First-principles data

formula  system  method  remark  interatomic C-Al distance in the activated complex (bond made by the reaction) [Å]  interatomic Al-F distance in the activated complex (bond made by the reaction) [Å]  aluminum-carbon distance in the transition-state geometry, for the bond that breaks [Å]  fluorine-aluminum distance in the transition-state geometry, for the bond that breaks [Å]  lower bound on the imaginary frequency of the first-order saddle point [cm⁻¹]
a-Al₂O₃ with 7.2 F/nm²  ligand transfer F* + AlCl(CH3)2 → CH3* + AlFCl(CH3), which hands CH3 to a top Al atom (originally bonded to 2 O and 2 F), 1.11 nm² supercell  r2SCAN+rVV10  one patch of a glass that a learned potential made; the surface is metastable, as it has a lower form  1.98  1.69  2.81  1.97  101
α-AlF3(11-20)  ligand transfer F* + Al(CH3)3 → CH3* + AlF(CH3)2, which hands CH3 to a top Al atom (originally bonded to 5 F), 1.39 nm² cell  r2SCAN+rVV10  -  1.99  1.79  2.57  1.86  82